Calculated properties

Within r2SCAN meta-GGA, interstitial H in amorphous In-W-Zn oxide (In:W:Zn = 3:1:2) (155-atom sample no. 3, Fermi level at the conduction band minimum, against ½H2) (remark: a learned potential made the glass; not checked against measurements) is found to have a formation energy at the most stable site in charge state +1 of -0.97 eV and a defect formation energy at the lowest-energy site (q = -1, only the hydride counted for q = -1) of 0.33 eV.
Within HSE06 hybrid DFT, H_i defect in amorphous Sn-Zn oxide, cation ratio Sn:Zn = 1:2 (simulation cell of 154 atoms, sample ID 5, Fermi level at the conduction band bottom, energies vs. ½H2) (remark: a learned potential made the glass; not checked against measurements; includes a lasting rearrangement of the glass) is found to have a formation energy of a hydroxyl with two nearby trapped electrons at the most stable site in charge state -1 of -0.87 eV.
H_i defect in amorphous In-Hf oxide, cation ratio In:Hf = 5:1 (simulation cell of 155 atoms, sample ID 2, Fermi level at the conduction band bottom, energies vs. ½H2) was studied in r2SCAN meta-GGA (remark: a learned potential made the glass; not checked against measurements), where its formation energy at the most stable site in charge state +1 equals -1.04 eV and its defect formation energy at the lowest-energy site (q = -1, only the hydride counted for q = -1) equals 1.11 eV.